Simulation summary

At the r2SCAN level, the (Vac_Hf + Vac_O) complex in o-HfO2 (#29) (remark: the host may rearrange around v_Hf–v_O(0)) shows a metastable E(0/−1) - E_VBM of 0.57 eV.